Simulation summary

1. WSeTe/PtSe2 heterobilayer: r2SCAN+rVV10 with HSE06 band edges (remark: this method failed a lab check: barrier for holes) hole barrier from PtSe2 into WSeTe -1.03 eV
2. AuAl2 on InAlAs2(110): r2SCAN with HSE06 band edges (remark: this method failed a lab check: a barrier's change between two contacts on one III–V crystal; this method failed a lab check: a barrier's change between two nitrides or other such compounds on Si or Ge) Schottky barrier to the conduction band 0.469 eV, Schottky barrier to the valence band 0.891 eV
3. Im-3m Nb(100) on I41/a CaMoO4(001): r2SCAN+rVV10 shortest film–substrate distance 2.05 angstrom, dipole potential step across the interface -0.363 eV
4. BiO2(100) [C2/c] covered by Ag(111) [Fm-3m]: r2SCAN+rVV10 (remark: this method failed a lab check: work of separation) separation work 0.461 J/m²